crystal, symmetry, system, theory, result
Mg0.875Cu0.125O, Fm-3m, random alloy, r2SCAN meta-GGA, mean nearest neighbour distances (Mg–O) 2.10 Å; mean nearest neighbour distances (Cu–O) 2.13 Å
Sr₁.₈₇₅Ba₁.₁₂₅GeO, Pnma, randomly substituted solid solution, r2SCAN+rVV10, mean nearest neighbour distances (Ba–O) 2.69 Å; mean nearest neighbour distances (Sr–O) 2.57 Å
B₀.₅Al₃.₅C₃, R-3m, randomly substituted solid solution, r2SCAN meta-GGA, mean nearest neighbour distances (Al–C) 2.04 Å; mean nearest neighbour distances (B–C) 1.90 Å
Mg₀.₇₅Zn₀.₂₅GeAs₂, I-42d, randomly substituted solid solution, r2SCAN meta-GGA, mean nearest neighbour distances (Zn–As) 2.49 Å; mean nearest neighbour distances (Mg–As) 2.60 Å
Ti0.5Zr0.5, P63/mmc, random alloy, r2SCAN meta-GGA, mean nearest neighbour distances (Ti–Ti) 3.02 Å; mean nearest neighbour distances (Ti–Zr) 3.07 Å; mean nearest neighbour distances (Zr–Zr) 3.13 Å
ScTa₀.₁Nb₀.₉O₄, P2/c, randomly substituted solid solution, r2SCAN meta-GGA, mean nearest neighbour distances (Nb–O) 2.01 Å; mean nearest neighbour distances (Ta–O) 2.00 Å
Ho₁.₅Lu₀.₅Ge₂O₇, P4₁2₁2, randomly substituted solid solution, r2SCAN meta-GGA, mean nearest neighbour distances (Lu–O) 2.30 Å; mean nearest neighbour distances (Ho–O) 2.32 Å
MgGe₀.₁₂₅Si₀.₈₇₅N₂, Pna2₁, randomly substituted solid solution, r2SCAN meta-GGA, mean nearest neighbour distances (Si–N) 1.75 Å; mean nearest neighbour distances (Ge–N) 1.85 Å
Cu₂HgSnTe₀.₄S₃.₆, I-42m, randomly substituted solid solution, r2SCAN+rVV10, mean nearest neighbour distances (Cu–Te) 2.57 Å; mean nearest neighbour distances (Cu–S) 2.30 Å; mean nearest neighbour distances (Hg–Te) 2.75 Å; mean nearest neighbour distances (Hg–S) 2.57 Å; mean nearest neighbour distances (Sn–Te) 2.72 Å; mean nearest neighbour distances (Sn–S) 2.45 Å
CaMo₀.₇₅V₀.₂₅O₃, Pnma, randomly substituted solid solution, r2SCAN+U, mean nearest neighbour distances (V–O) 1.98 Å; mean nearest neighbour distances (Mo–O) 2.02 Å
Mg₀.₇₅Zn₀.₂₅GeP₂, I-42d, randomly substituted solid solution, r2SCAN meta-GGA, mean nearest neighbour distances (Zn–P) 2.41 Å; mean nearest neighbour distances (Mg–P) 2.52 Å
Bi₂Fe₂.₅Al₁.₅O₉, Pbam, randomly substituted solid solution, r2SCAN+U, mean nearest neighbour distances (Fe–O) 1.95 Å; mean nearest neighbour distances (Al–O) 1.89 Å
Pd₂Si₀.₇₆₂As₀.₂₃₈, P-62m, randomly substituted solid solution, r2SCAN meta-GGA, mean nearest neighbour distances (Pd–Si) 2.55 Å; mean nearest neighbour distances (Pd–As) 2.61 Å
LaIn0.625Sc0.375O3, Pnma, random alloy, r2SCAN meta-GGA, mean nearest neighbour distances (In–O) 2.17 Å; mean nearest neighbour distances (Sc–O) 2.11 Å
Dy₁.₅Lu₀.₅O₃, Ia-3, randomly substituted solid solution, r2SCAN meta-GGA, mean nearest neighbour distances (Lu–O) 2.24 Å; mean nearest neighbour distances (Dy–O) 2.28 Å
Bi1.25Ir0.75Te3, R-3m, random alloy, r2SCAN+rVV10, mean nearest neighbour distances (Bi–Te) 3.15 Å; mean nearest neighbour distances (Ir–Te) 2.72 Å
In₃Te₂Se₂, R-3m, randomly substituted solid solution, r2SCAN+rVV10, mean nearest neighbour distances (In–Te) 3.00 Å; mean nearest neighbour distances (In–Se) 2.88 Å
CdGeAs0.5P1.5, I-42d, random alloy, r2SCAN+rVV10, mean nearest neighbour distances (Cd–As) 2.62 Å; mean nearest neighbour distances (Cd–P) 2.56 Å; mean nearest neighbour distances (Ge–As) 2.42 Å; mean nearest neighbour distances (Ge–P) 2.34 Å
CdSi₀.₃₆₇Sn₀.₆₃₃P₂, I-42d, randomly substituted solid solution, r2SCAN+rVV10, mean nearest neighbour distances (Sn–P) 2.50 Å; mean nearest neighbour distances (Si–P) 2.27 Å
Ni0.5Fe0.5Ta2O6, P42/mnm, random alloy, r2SCAN+U, mean nearest neighbour distances (Ni–O) 2.09 Å; mean nearest neighbour distances (Fe–O) 2.14 Å
Fe0.25In0.75PO4, Cmcm, random alloy, r2SCAN+U, mean nearest neighbour distances (Fe–O) 2.06 Å; mean nearest neighbour distances (In–O) 2.17 Å
BaNb0.75Ti0.25O3, Pm-3m, random alloy, r2SCAN meta-GGA, mean nearest neighbour distances (Nb–O) 2.04 Å; mean nearest neighbour distances (Ti–O) 2.03 Å
Zr₀.₅Hf₀.₅SiO₄, I4₁/amd, randomly substituted solid solution, r2SCAN meta-GGA, mean nearest neighbour distances (Hf–O) 2.19 Å; mean nearest neighbour distances (Zr–O) 2.20 Å
SrRu₀.₅Zr₀.₅O₃, Pnma, randomly substituted solid solution, r2SCAN meta-GGA, mean nearest neighbour distances (Zr–O) 2.08 Å; mean nearest neighbour distances (Ru–O) 2.00 Å